Calculated properties

Q: What does DFT (r2SCAN) give for the (20-1) facet of Fe3CoGa in Cm (slab: large)?
A: The DFT-r2SCAN adsorption energy of atomic hydrogen is -0.76 eV, the DFT-r2SCAN adsorption energy of atomic nitrogen is -1.01 eV and the r²SCAN adsorption energy difference ΔE_H* − ΔE_N* is 0.248 eV.

Q: What does the study of a defect (r²SCAN, against HSE06's band edges, with one trapped carrier's self-interaction removed) give for a tin-on-silicon substitution in sinoite (disilicon dinitride oxide)?
A: The defect formation energy for a midgap Fermi level, minimized over the allowed atomic chemical potentials is 3.05 eV.